Within LDA, carbon diselenide (CSe$_{2}$) (space group Pbcn) (under an applied pressure of 2 GPa) is found to have an enthalpy relative to the P42/mnm structure of -21.71 meV/atom.